| Formula | Symmetry | Theory | E − E(P42/m) [meV/atom] |
|---|---|---|---|
| PtO | Fm-3m, #225 | MACE-MPA-0 (machine-learned potential) | 722.8 |